DFT results

When gadolinium yttrium aluminum oxide (GdYAl2O6) [R32] is calculated with HSEsol (remark: doubtful: it includes the strain energy of another functional's geometry), the formation energy referenced to the R-3c phases of YAlO3 and GdAlO3 is 1.238 meV per atom.